DFT results

r²SCAN+rVV10 gives Pb-doped, O-deficient tetragonal HfO2 (P42/nmc) with Pb on 9.38% of cation sites and compensating vacancies on 4.69% of O sites (zero stress, one Hf29Pb3O61 special quasirandom structure (SQS)) (remark: this method missed its lab check; the tetragonal cell is distorted, and is tetragonal only on average) a mean static permittivity (at fixed strain) of 30.5, a lowest principal static permittivity (at fixed strain) of 23.2, a middle principal static permittivity (at fixed strain) of 27.7 and a highest principal static permittivity (at fixed strain) of 40.5. PBEsol gives (La, W) co-doped rutile TiO2 with 2 La and 1 W on Ti sites in 8 formula units (lowest-energy arrangement identified, unstressed, P1, a ≤ b in the ideal rutile setting, single-domain constant-strain response at 0 K) (remark: the same calculation in r2SCAN+rVV10 missed its lab check; the rutile cell is partly reconstructed; undoped rutile TiO2 comes out much too soft) a mean static permittivity of 27.2, a static permittivity along a of 29.3, a static permittivity along b of 30.6 and a static permittivity along c of 21.7. LDA gives monoclinic (P21/c) ZrO2 with Si on 6.25% of the cation sites and uncompensated vacancies on 3.12% of the O sites (stress-free, one quasi-random Zr30Si2O62 cell) (remark: not checked against measurements) a mean static permittivity (at fixed strain) of 19.8, a mean optical permittivity of 5.70, a lowest principal static permittivity (at fixed strain) of 16.5, a middle principal static permittivity (at fixed strain) of 19.4 and a highest principal static permittivity (at fixed strain) of 23.6. PBEsol predicts that a rutile (100) TiO2/ZrO2 SL (3 and 3 cation planes in turn, stress-free, space group P2, the ideal rutile cell's axes, single domain at 0 K and fixed strain) (remark: the same calculation in r2SCAN+rVV10 missed its lab check; the cell is polar, so this may be a frozen ferroelectric's response; undoped rutile TiO2 comes out much too soft) has a mean static permittivity of 42.6, a static permittivity normal to the layers of 44.7, a static permittivity along a of 44.7, a static permittivity along b of 49.5 and a static permittivity along c of 33.6.